We ran r2SCAN+U+rVV10 on VInTe₂O₈ in P2₁/c and found that its layer exfoliation energy is 34.4 meV/Å^2.
When 1T-TaSe2 in P-3m1 is calculated with r2SCAN+rVV10, the layer exfoliation energy is 23.52 meV/Å^2.
When WRbOBr₄ in C2/m is calculated with r2SCAN+rVV10, the layer exfoliation energy is 13.8 meV/Å^2 and the non-dispersion part of the exfoliation energy is 3.1 meV/Å^2.
We ran r2SCAN+rVV10 on Ni11Ge2Te4 in P4mm and found that its layer exfoliation energy is 29.8 meV/Å^2.